First-principles data

We ran PET-OMat-S (machine-learned potential) on In5 Ir1 in I4/mcm and found that its Voigt–Reuss–Hill shear modulus is 29.53 GPa, its Young's modulus (Voigt–Reuss–Hill average) is 76.99 GPa, its elastic stiffness constant C11 is 102.2 GPa, its elastic stiffness constant C12 is 23.61 GPa, its elastic stiffness constant C13 is 53.77 GPa and its elastic stiffness constant C33 is 149.9 GPa.

When the (100) surface of Co1 Mn2 Ni1 in I-4m2 (3.5 Å film) is calculated with PBEsol+DMFT, the largest paramagnetic-state d-shell local moment at long times is 3.913 μ_B and the max. instantaneous d moment is 3.995 μ_B.

When Hf2 Na1 O6 Zr1 in Cm is calculated with PBEsol, the E_f is -3.15 eV atom⁻¹.

When the (001) surface of N1 Sc2 Zn1 in Cmcm (4.4 Å film) is calculated with PBEsol, the surface energy is 1.44 J m-2.

When Fe2 Ru4 Si3 Ti3 in Imm2 is calculated with r2SCAN+rVV10, the harmonic average of the effective mass of holes over crystal directions is 0.280 m0 and the ΔE_mix vs. Fm-3m TiFe2Si and Fm-3m TiRu2Si is 33.14 meV atom⁻¹.

When Ge2 Hf1 Ta2 in P4/mbm is calculated with MACE-MPA-0 (machine-learned potential), the E_f is -0.39 eV atom⁻¹.

When the (001) surface of Cs2VF4 in I4/mmm (7.3 Å film) is calculated with HSE06 (remark: not the ground state), the surface energy is 0.07 J m-2.

When the (010) surface of Ba2CaF6 in Immm (8.9 Å film) is calculated with optB88-vdW, the VBM depth below vacuum is 6.56 eV.

We ran r2SCAN+rVV10 on the (010) surface of La6 N1 O5 in C2/m (16.3 Å film) and found that its WF is 2.93 eV.

When Ga3Al5As6Sb2 in Cm is calculated with r2SCAN, the unit-cell parameter a is 7.101 Å, the b lattice parameter is 4.100 Å and the unit cell dimension c is 26.92 Å.

We ran HSE06 on the (100) surface of Ga2 Nb1 Ta2 in P4/mbm (6.8 Å film) and found that its calculated bandgap is 0.00 eV.

We ran PBEsol on In2 N4 Sc1 Y1 in P4mm and found that its minimum optical phonon frequency ω_min at the Γ point (imaginary modes negative) is 86.54 1/cm.

We ran LDA on FeCo2Al4 in I4/mmm and found that its N(E) within ~0.4 eV of EF is 0.507 states/eV per atom and its max. atomic spin moment ms is 0.002 μ_B.

We ran PBEsol+DMFT on Ag substituting for Cu in ZrRhCuSi2 in I-4m2 (1 in 5) and found that its largest paramagnetic-state d-shell local moment at long times is 0.061 μ_B and its max. instantaneous d moment is 1.131 μ_B.

When the (100) surface of barite (barium sulfate) (8.8 Å film) is calculated with vdW-DF3-opt1, the VBM depth below vacuum is 6.10 eV.

When Al1 Ga1 Pd1 Ru1 in Pmmm is calculated with PBEsol, the N(E) within ~0.4 eV of EF is 0.314 states/eV per atom.